DFT results

## Sn2TeO7 (P21212)
HSE06 results
theoretical band gap: 2.4 eV

## AlCuSiSe4 (I-4)
r²SCAN+rVV10 results
volume: 23 Å³ per atom